Computed values

| Formula | Symmetry | Method | K_0 [GPa] |
|---|---|---|---|
| Mg₅In₂Sn₂ | C2/m | DFT (r2SCAN) | 46 |
| Ag3(PF6)Br2 | C2/m | DFT (r2SCAN) | 23 |
| MgCrP₂O₇ | P1̄ | r2SCAN+U | 66 |
| YPt3Si | I4mm | DFT (r2SCAN) | 180 |